Task: estimate the r2SCAN result for the 119Sn Mössbauer effect in hexagonal Sn3Nb2Zr3 (P63/mcm).
Answer: isomer shift (IS) at the Sn site relative to CaSnO3 or SnO2 1.61 mm/s, quadrupole splitting ΔEQ of Sn -0.91 mm/s, Vzz at the Sn nucleus 10.3 ×10²¹ V/m² and electric field gradient asymmetry η at the tin nucleus 0.63

Q: What does r2SCAN+rVV10 give for the 119Sn Mössbauer effect in orthorhombic Bi2Sn2Sr5 (Cmce)?
A: The isomer shift (IS) at the Sn site relative to CaSnO3 or SnO2 is 2.03 mm/s, the quadrupole splitting ΔEQ of Sn is -0.33 mm/s, the Vzz at the Sn nucleus is 3.92 ×10²¹ V/m² and the electric field gradient asymmetry η at the tin nucleus is 0.36.

Q: What does r2SCAN give for the 119Sn Mössbauer effect in cubic Sn4Pt4Ca3 (I-43m)?
A: The isomer shift (IS) at the Sn site relative to CaSnO3 or SnO2 is 1.68 mm/s, the quadrupole splitting ΔEQ of Sn is 1.55 mm/s, the Vzz at the Sn nucleus is -18.7 ×10²¹ V/m² and the electric field gradient asymmetry η at the tin nucleus is 0.00.

Q: What does r2SCAN give for the 119Sn Mössbauer effect in orthorhombic Sn2Al3Y3 (Cmcm)?
A: The isomer shift (IS) at the Sn site relative to CaSnO3 or SnO2 is 1.76 mm/s, the quadrupole splitting ΔEQ of Sn is -0.66 mm/s, the Vzz at the Sn nucleus is 7.83 ×10²¹ V/m² and the electric field gradient asymmetry η at the tin nucleus is 0.26.

Task: estimate the r2SCAN result for the 119Sn Mössbauer effect in tetragonal SnAl2Y5 (I4/mcm).
Answer: isomer shift (IS) at the Sn site relative to CaSnO3 or SnO2 1.70 mm/s, quadrupole splitting ΔEQ of Sn -0.12 mm/s, Vzz at the Sn nucleus 1.39 ×10²¹ V/m² and electric field gradient asymmetry η at the tin nucleus 0.00

Q: What does r2SCAN+rVV10 give for the 119Sn Mössbauer effect in tetragonal SnCa3Te4 (P4/mmm)?
A: The isomer shift (IS) at the Sn site relative to CaSnO3 or SnO2 is 3.65 mm/s, the quadrupole splitting ΔEQ of Sn is -0.43 mm/s, the Vzz at the Sn nucleus is 5.15 ×10²¹ V/m² and the electric field gradient asymmetry η at the tin nucleus is 0.00.

Q: What does r2SCAN give for the 119Sn Mössbauer effect in tetragonal SnAlPd2La (P4/nmm)?
A: The isomer shift (IS) at the Sn site relative to CaSnO3 or SnO2 is 1.87 mm/s, the quadrupole splitting ΔEQ of Sn is 1.24 mm/s, the Vzz at the Sn nucleus is -15.0 ×10²¹ V/m² and the electric field gradient asymmetry η at the tin nucleus is 0.00.

Q: What does r2SCAN give for the 119Sn Mössbauer effect in tetragonal Sn2Rh4Ni2B (I4/mmm)?
A: The isomer shift (IS) at the Sn site relative to CaSnO3 or SnO2 is 1.39 mm/s, the quadrupole splitting ΔEQ of Sn is 0.30 mm/s, the Vzz at the Sn nucleus is -3.68 ×10²¹ V/m² and the electric field gradient asymmetry η at the tin nucleus is 0.00.